Computed values

an extra Cd atom in amorphous InGaZnO4 (charge +2, mean over cells) was studied in DD-PBE0 on r2SCAN geometries (remark: not checked against measurements; a learned potential made the glass; a lower path may be missing; the glass settles at the lowest site, which raises the barrier), where its activation barrier for moving 10 Å from the ground-state site equals 2.34 eV.

Within DD-PBE0 on r2SCAN geometries, an Ru atom inserted into amorphous MgAl2O4 (q = 0, cell-to-cell mean) (remark: not checked against measurements; a learned potential made the glass; an electronic state is unsure) is found to have an activation barrier for moving 10 Å from the ground-state site of 3.04 eV.

Within PBEsol on r2SCAN geometries, an Al atom inserted into amorphous La2Hf2O7 (q = +1, cell-to-cell mean) (remark: not checked against measurements; a learned potential made the glass; charge or spin leaves the guest in some cells; a lower path may be missing) is found to have an activation barrier for moving 10 Å from the ground-state site of 2.26 eV.

Within r²SCAN, an Y atom inserted into amorphous La2O3 (q = +3, cell-to-cell mean) (remark: not checked against measurements; a learned potential made the glass; a saddle is unconfirmed; the glass settles at the lowest site, which raises the barrier; a lower path may be missing) is found to have an activation barrier for moving 10 Å from the ground-state site of 5.66 eV.

Within r2SCAN+rVV10 on r2SCAN geometries, an extra Rh atom in amorphous GeSe (charge 0, mean over cells) (remark: not checked against measurements; a learned potential made the glass; charge or spin leaves the guest in some cells) is found to have an activation barrier for moving 10 Å from the ground-state site of 1.98 eV.

Within DD-PBE0 on r2SCAN geometries, Ca_i in a-Si:H ([H] = 10 at.%) (q = +2, cell-to-cell mean) (remark: not checked against measurements; a learned potential made the glass; a saddle is unconfirmed; a lower path may be missing) is found to have an activation barrier for moving 10 Å from the ground-state site of 2.11 eV.

an Ni atom inserted into amorphous ZnSnO3 (q = +2, cell-to-cell mean) was studied in DD-PBE0 on r2SCAN geometries (remark: not checked against measurements; a learned potential made the glass; a lower path may be missing), where its activation barrier for moving 10 Å from the ground-state site equals 2.03 eV.

interstitial Pt in a-SiN:H with 20 at.% H (q = 0, cell-to-cell mean) was studied in DD-PBE0 on r2SCAN geometries (remark: not checked against measurements; the glass is a bond-switching model), where its activation barrier for moving 10 Å from the ground-state site equals 3.34 eV.

sp²-bonded amorphous BN with a single Rh interstitial (q = 0, cell-to-cell mean) was studied in PBEsol on r2SCAN geometries (remark: not checked against measurements; the glass is a bond-switching model; the guest binds to a flaw of the glass in some cells; may be too low, as a lower state was found), where its activation barrier for moving 10 Å from the ground-state site equals 1.44 eV.

Within DD-PBE0 on r2SCAN geometries, an interstitial Ag in organosilicate glass (SiCOH) with CH2 making up a quarter of the inter-silicon bridges (q = 0, cell-to-cell mean) (remark: not checked against measurements; the glass is a bond-switching model) is found to have an activation barrier for moving 10 Å from the ground-state site of 0.45 eV.

Within r²SCAN, an extra La atom in amorphous SiO2 of low density (charge +1, mean over cells) (remark: not checked against measurements; the glass is a bond-switching model; a lower path may be missing; charge or spin leaves the guest in some cells) is found to have an activation barrier for moving 10 Å from the ground-state site of 2.86 eV.

Within r2SCAN+rVV10 on r2SCAN geometries, an extra Mo atom in amorphous TiSi2O6 (charge 0, mean over cells) (remark: not checked against measurements; a learned potential made the glass; charge or spin leaves the guest in some cells; an electronic state is unsure) is found to have an activation barrier for moving 10 Å from the ground-state site of 2.73 eV.

Within r2SCAN+rVV10 on r2SCAN geometries, an isolated Co atom dissolved interstitially in a-C:H (H atomic fraction 36%) (q = 0, cell-to-cell mean) (remark: not checked against measurements; the glass is a bond-switching model; charge or spin leaves the guest in some cells; the glass settles at the lowest site, which raises the barrier; a lower path may be missing) is found to have an activation barrier for moving 10 Å from the ground-state site of 2.62 eV.

Within HSE06 on r2SCAN geometries, an interstitial Ir in organosilicate glass (SiCOH) with CH2 making up a quarter of the inter-silicon bridges (q = 0, cell-to-cell mean) (remark: not checked against measurements; the glass is a bond-switching model; a saddle is unconfirmed; a lower path may be missing) is found to have an activation barrier for moving 10 Å from the ground-state site of 3.23 eV.

an Ni atom inserted into amorphous LaAlO3 (q = +2, cell-to-cell mean) was studied in r²SCAN (remark: not checked against measurements; a learned potential made the glass; a lower path may be missing; an electronic state is unsure), where its activation barrier for moving 10 Å from the ground-state site equals 2.75 eV.

an extra Ca atom in silicon-rich hydrogenated amorphous silicon nitride (SiN:H) with 13% H (charge 0, mean over cells) was studied in DD-PBE0 on r2SCAN geometries (remark: not checked against measurements; the glass is a bond-switching model; a lower path may be missing), where its activation barrier for moving 10 Å from the ground-state site equals 2.51 eV.